{"formula": "tetragonal Ni2 P2 Y1", "sg": "I4/mmm, tetragonal", "xc": "r²SCAN", "volume [Å³/atom]": 14}